First-principles data

Within r²SCAN, monoclinic Sc3C2 (40-1) [C2/m] is found to have a WF of 3.2 eV.
tetragonal FeCo5Al4 (110) [P4/mmm] was studied in r²SCAN, where its WF equals 4.9 eV.
Within r²SCAN, tetragonal Na14Li (310) [I4/m] is found to have a WF of 2.9 eV.
Within r²SCAN, tetragonal MnAlSi (111) [P4/nmm] is found to have a WF of 4.5 eV.
Within r²SCAN+rVV10, orthorhombic CsPt2Te3 (001) [Pmmn] is found to have a WF of 2.1 eV.
hexagonal TaCo3 (10-10) [P63/mmc] was studied in r²SCAN, where its WF equals 4.5 eV.
Within r²SCAN, tetragonal HfZr2Ge (201) [P42/n] is found to have a WF of 3.5 eV.
Within r²SCAN, tetragonal MoBe12 (110) [I4/mmm] is found to have a WF of 4.9 eV.
Within r²SCAN, the (210) surface of Pt2Al [Pnma] is found to have a WF of 5.1 eV.
Within r²SCAN, tetragonal Ta2VO6 (103) [I41/amd] is found to have a WF of 3.8 eV.
cubic Rh7Sn (110) [Fm-3m] was studied in r²SCAN, where its WF equals 4.6 eV.
rhombohedral Pr3Si2 (11-26) [R-3] was studied in GGA-PBEsol, where its WF equals 3.0 eV.
The (111) surface of La3Pd3O11 [Pn-3] was studied in r²SCAN, where its WF equals 5.3 eV.
The (331) surface of RhCuAl2 [Fm-3m] was studied in r²SCAN, where its WF equals 4.6 eV.
tetragonal Co2B (211) [I4/mcm] was studied in r²SCAN, where its WF equals 5.0 eV.
orthorhombic LaNi4Si (221) [Cmmm] (spin-restricted) was studied in r²SCAN, where its WF equals 3.6 eV.